Simulation summary

[r2SCAN+U] K2MnF5·H2O (P21/m) (remark: without LO-TO splitting): ω_max(Γ) = 3598 cm-1
[r²SCAN] copper iron selenide (P4̄2m) (remark: without LO-TO splitting): ω_max(Γ) = 256 cm-1